ThNi4B (P6/mmm), (10-10) slab, without spin polarization / r²SCAN / γ_surf 2.04 J m-2
Pb2InI5 (I4/mcm), (301) slab / r2SCAN+rVV10 (remark: perhaps lowered by a distortion) / γ_surf 0.26 J m-2
Gd4Ni2Si2Bi (Pnma) / r²SCAN / E_form of the lowest-energy stoichiometric antisite pair 1.19 eV
Hf3Pd3Al2 (Cmcm), (041) slab / r²SCAN / γ_surf 1.70 J m-2